According to HSE06 hybrid DFT, the (11-20) F6 Hg1 Li1 Rb1 surface [#149] (film thickness 10.8 Å) has an EA of 7.9 eV.
At the HISS level, Mn incorporated on the Fe sublattice in Fe1 Ni5 Pd2 [#55] (substituted fraction x = 1/4) shows a N(E) within ~0.4 eV of E<sub>F</sub> of 0.213 states/eV per atom, a spin polarization around the Fermi energy of -20.87 %, a total spin moment per cell of 35.35 Bohr magnetons and a highest spin moment of any atom of 4.272 Bohr magnetons.
According to MS-B86bl, Ta incorporated on the Y sublattice in Pt1 Sn1 Y1 [#157] (substituted fraction x = 1/9) has a N(E) within ~0.4 eV of E<sub>F</sub> of 0.334 states/eV per atom.
According to GGA-PBEsol, the (11-20) surface of AlNbC2 [R-3m] (9.3 Å film) has a work function of 4.5 eV.
At the GGA-PBEsol level, the (11-20) facet of hexagonal cesium trichlorovanadate(II) (film thickness 10.8 Å) (remark: not the ground state) shows an E<sub>surf</sub> of 0.2 J m-2.
According to PET-MAD-S 1.6 (machine-learned potential), ScRu2Bi [Fm-3m] has a bulk elastic modulus of 160 GPa.
According to HSE06 hybrid DFT, P incorporated on the O sublattice (next to 3 Nb) in R-diniobium pentoxide [#12] (substituted fraction x = 1/30) has a ΔE<sub>sub</sub> of 6.9 eV.
According to rev-vdW-DF2, the (010) La1 Ru1 Si2 surface [#11] (film thickness 4.1 Å) has a work function of 3.5 eV.
At the PBEsol+U level, Mg2 Mn1 O6 Pb1 [#146] shows an electron band mass of 1.83 m₀.
According to HSE06 hybrid DFT, a neutral O-site vacancy in O6 Pt1 Sr1 W1 [#149] (cell size N<sub>atoms</sub> = 27) has a theoretical largest spacing between adjacent energy levels near the Fermi level of 3.407 eV and a theoretical ε(lowest unoccupied) − ε(highest occupied) of 3.407 eV.
At the N12 level, the (100) B3 W2 surface [#44] (film thickness 9.1 Å) shows a work function of 4.8 eV.
At the HISS level, Cd4 S4 Te1 Zn1 [#8] shows a theoretical ε(lowest unoccupied) − ε(highest occupied) of 0.860 eV.
According to WC, the (001) Al2 Co2 Ni3 surface [#12] (film thickness 11.2 Å) has a work function of 3.8 eV.
According to r2SCAN meta-GGA, F incorporated on the N sublattice (next to 6 Ta) in N3 Ta2 V1 [#187] (substituted fraction x = 1/12) has a ΔE<sub>sub</sub> of 2.6 eV.
According to HSE06 hybrid DFT, the (11-20) surface of KCaSbI6 [P312] (7.8 Å film) has a valence band maximum below the vacuum level of 6.9 eV.
At the HSE06 hybrid DFT level, the (010) Au1 Cu1 Ni3 Sn2 surface [#8] (film thickness 9.8 Å) (remark: doubtful: it includes the strain energy of another functional's geometry) shows an E<sub>surf</sub> of 1.1 J m-2.
According to PBEsol+DMFT, Pd incorporated on the B sublattice in wurtzite boron monophosphide (substituted fraction x = 1/36) has a maximum long-time d-shell magnetic moment in the paramagnetic phase of 0.025 Bohr magnetons and a largest instantaneous d-shell magnetic moment of 0.715 Bohr magnetons.
According to rev-vdW-DF2, the (110) surface of TiNbSi4 [F222] (8.3 Å film) (remark: doubtful: it includes the strain energy of another functional's geometry) has an E<sub>surf</sub> of 2.6 J m-2.
At the HISS level, the (100) Ga2 Sc1 Zn2 surface [#139] (film thickness 5.9 Å) (remark: doubtful) shows a N(E) within ~0.2 eV of E<sub>F</sub> of 0.575 states/eV per atom.
At the GGA-PBEsol level, the (100) Cd2 Hg1 Mg2 Te5 surface [#44] (film thickness 4.6 Å) shows a valence band maximum below the vacuum level of 5.5 eV.
According to PET-MAD-S 1.6 (machine-learned potential), a neutral In vacancy in AgInSn [P2/m] (24-atom cell, from the pure elements) has a formation energy of 0.6 eV.
At the HSE06 hybrid DFT level, N3 Sc1 Y2 [#164] shows an electron band mass of 0.23 m₀.
At the PET-OMat-S (machine-learned potential) level, Co8 Ga1 [#139] shows a volume of 11 Å³/atom.
At the HSE06 hybrid DFT level, the (10-10) surface of Sr2Mg6Sn3 [P-62m] (14.9 Å film) (remark: doubtful: it includes the strain energy of another functional's geometry) shows an E<sub>surf</sub> of 0.6 J m-2.